First-principles data

a relaxation time of 10 fs in r²SCAN predicts that wurtzite zinc sulphide (temperature: 900, doping: 20) has a peak power factor with electrons at 900 K for 10 fs of 8.8 μW/(cm K²) and a peak power factor with holes at 900 K for 10 fs of 60.0 μW/(cm K²).